Calculated properties

Cu$_{4}$YBa [Pmma] was studied in DFT-r2SCAN, where its ρ$_{calc}$ equals 6.22 g/cm3, its signed distance to the hull of all other phases (positive above) equals 48 meV/atom, its E$_{coh}$ equals 3.74 eV per atom and its total density of states (TDOS) at E$_{F}$ equals 0.57 per eV per atom.
Within DFT-r2SCAN, Ce$_{2}$N$_{2}$Te(001) [I4/mmm] (another cut) (remark: may be polar) is found to have a surface energy γ of 1.36 J/m².
In the lab, Sc2SiO5 (C2/c) shows a density of 3.52 g/cm³ (monoclinic C2/c, single crystal). Within DFT-r2SCAN, X2-Sc$_{2}$SiO$_{5}$ is found to have a ρ$_{calc}$ of 3.51 g/cm3, a signed distance to the hull of all other phases (positive above) of 15 meV/atom and an E$_{coh}$ of 6.92 eV per atom.
Within learned potential, on a structure that it relaxed and DFT didn't, the (103) tetragonal NdNi2Ge2 surface [I4/mmm] is found to have a MLIP adsorption energy E$_{ads}$ of H at the MLIP-relaxed geometry of -0.12 eV, a MLIP adsorption energy E$_{ads}$ of N at the MLIP-relaxed geometry of -0.22 eV and a ΔE$_{ads}$(H*) − ΔE$_{ads}$(N*) (MLFF energies, MLFF-optimised structures) of 0.10 eV.